{"formula": "U2O3Cl4", "sg": "C2/m, No. 12", "xc": "r2SCAN+rVV10", "electron effective mass at 2° from the c axis [m0]": 3.8, "electron m* (∥ b) [m0]": 15, "effective electron mass at 2° to the a* axis [m0]": 17}
{"formula": "C24H46Cl2P2Pt", "sg": "P-1, No. 2", "xc": "HSE06", "computed minimum direct band gap [eV]": 4.57, "computed band gap with SOC [eV]": 4.41, "computed minimum vertical band gap in the presence of SOC [eV]": 4.41}